Calculations on the band of the symmetric C-H stretch of CH2 bonded to C and N (the lower in wavenumber of 2 such; one mode per cell) at the reacting site after the step O-H* + Hf(NEtMe)4 → O-Hf(NEtMe)3* + HNEtMe on hydroxylated α-cristobalite SiO₂(101) (single silanols, 4.9 OH/nm²) (A_cell = 1.6 nm²) with r²SCAN+rVV10 (remark: the product may have lower forms) yield an average length of the bonds undergoing the stretching vibration of 1.105 angstrom and a Cartesian interatomic force constant along the bond of 26.4 eV/Å².
With B2GP-PLYP-D3(BJ)//ωB97X-D3(BJ), we obtain for the gas-phase dissociative ionization e⁻ + GeMe3 → GeMe2 + CH3⁺ + 2 e⁻ (remark: not checked against measurements; a structure keeps a stray imaginary mode) an Eth (thermochemical, 0 K) of 11.82 eV.